formula & space group & case & theory & mean transverse strain [%] \\
\hline
Au3Cu2 & P-3m1 & uniaxial strain ε = +3.6% along [11-20] & DFT-r2SCAN & -1.578 \\
R-Nb2O5 & - & uniaxial strain ε = +1.2% along [001] & DFT-HSE06 & -0.189 \\